Calculated properties

M'-GdTaO4, -2% biaxial strain in the (001) plane; PET-OMat-S (machine-learned potential) (remark: without LO-TO splitting); highest-frequency Γ mode without LO–TO splitting 797 cm^-1
WPd3 [I4/mmm]; HSE06 (remark: without LO-TO splitting); highest-frequency Γ mode without LO–TO splitting 233 cm^-1
CrCuTe4 [P2/m], +3% biaxial strain in the (100) plane, other dimensions held; r2SCAN (remark: without LO-TO splitting); highest-frequency Γ mode without LO–TO splitting 221 cm^-1
CsIO3 [R3m], on the lattice of RbIO3; LDA (remark: without LO-TO splitting); highest-frequency Γ mode without LO–TO splitting 612 cm^-1
In2ZrCl6 [P-3m1]; LDA (remark: without LO-TO splitting); highest-frequency Γ mode without LO–TO splitting 342 cm^-1
Li2PtH6 [Fm-3m], +2.4% biaxial strain in the (001) plane; PBEsol (remark: without LO-TO splitting); highest-frequency Γ mode without LO–TO splitting 2132 cm^-1
BaCoF6 [R-3m]; PBEsol (remark: doubtful; without LO-TO splitting); highest-frequency Γ mode without LO–TO splitting 606 cm^-1
Sr2MgN6C6O6 [R-3]; r2SCAN (remark: without LO-TO splitting); highest-frequency Γ mode without LO–TO splitting 1577 cm^-1